HSE run on Ag₄TeO₅ (No. 119) finished: calculated band gap = 1.20 eV
r²SCAN run on Ca₂CoSn₅ (No. 122) finished: magnetic moment = 0.00 μB/atom
PBEsol+DMFT at 600 K, paramagnetic run on La3PdInS7 (P63), double counting: following, bands: pbesol, kelvin: 600 finished: gap of the paramagnet by DMFT = 0.0 eV, paramagnet's largest lasting local moment along one axis by DMFT = 0.61 μB, largest instantaneous local moment along one axis by DMFT = 1.00 μB
r²SCAN+rVV10 run on PtVSbS₆ (No. 12) finished: volume = 20.8 Å³/atom
r²SCAN run on Ta2Mn3Ge (P-3m1) finished: magnetic moment = 0.17 μB/atom
r²SCAN+rVV10 run on Tl₄SnS₄(110) (No. 10) finished: surface energy = 0.36 J/m2
GGA-PBEsol run on CuV₂S₄ (No. 216) finished: volume = 15.9 Å³/atom
r²SCAN run on Li₆Mn₂ON₂S (No. 99) finished: magnetic moment = 0.00 μB/atom
r²SCAN+U, by a search for non-collinear orders run on lanthanum copper oxide (No. 64) finished: net moment with spins free to turn = 0.00 μB per formula unit
HSE run on krypton(II) fluoride (No. 19) finished: calculated band gap = 5.24 eV
r²SCAN run on Ga₂B (No. 2) finished: formation energy = 0.08 eV/atom
r²SCAN+U run on CaCuO2 (Cmcm) finished: largest atomic moment = 0.59 μB, magnetisation = 0.00 T, lead of parallel spins over the best other order = -153 meV per magnetic atom [experimental value: CaCuO2 (P4/mmm): ordered moment = 0.51 μB (for Cu)]
r²SCAN run on Ac₂MgIn (No. 225) finished: calculated band gap = 0.00 eV
r²SCAN run on TiW₃Si₂ (No. 15) finished: density = 12.49 g/cm³, energy above competing phases = 26 meV/atom, cohesive energy = 6.67 eV/atom, states at Fermi level = 0.59 per eV per atom
r²SCAN+rVV10 run on Y₂Pt₂Te₅ (No. 33), no spin finished: volume = 27.9 Å³/atom
r²SCAN+rVV10 run on Ru₂VO₇ (No. 9) finished: magnetic moment = 0.00 μB/atom
r²SCAN run on CuGaO3 (R-3m) finished: formation energy = -1.25 eV/atom
r²SCAN run on Cs₃AgI₂(111) (No. 63) finished: surface energy = 0.10 J/m2
r²SCAN run on V₅Mn₂Zn₃ (No. 123) finished: magnetic moment = 0.01 μB/atom
r²SCAN run on PdRuO2 (P21/m) finished: formation energy = -0.73 eV/atom
r²SCAN+rVV10 run on TeSO (No. 2) finished: volume = 21.0 Å³/atom
r²SCAN run on Ti₂Fe₃Al(100) (No. 63) finished: work function = 4.07 eV
r²SCAN run on Ca₃Lu₂CrFe₄C₁₀ (No. 38) finished: volume = 12.5 Å³/atom
r²SCAN+rVV10 run on SrV₃NSe₄ (No. 12) (remark: the magnetic order is undecided) finished: largest atomic moment = 1.41 μB, magnetisation = 0.26 T, lead of parallel spins over the best other order = -22 meV per magnetic atom
HSE06 fit to orders, Monte Carlo run on CdFe₂Te₄ (No. 7), transition: Curie finished: Curie temperature by the fit to orders in HSE06 = 708 K
r²SCAN run on NaTi₂Se₃ (No. 194) finished: volume = 20.7 Å³/atom
r²SCAN run on CuFeO(AsO₄) (No. 62) finished: lead of the best altermagnetic order over the best other = -31.8 meV per magnetic atom
r²SCAN run on Cu₃MnCr₄O₁₂ (No. 204) finished: shear modulus = 110 GPa, Young's modulus = 284 GPa
r²SCAN run on SiNH (No. 31) finished: magnetic moment = 0.00 μB/atom
r²SCAN run on CrRu4Ga2Al (I4/mmm), (116) surface finished: work function = 4.64 eV
r²SCAN run on BaMn₃Se₄ (No. 40) finished: volume = 27.9 Å³/atom
r²SCAN+rVV10 run on Bi₂Ni₂S₅ (No. 12) finished: calculated band gap = 0.58 eV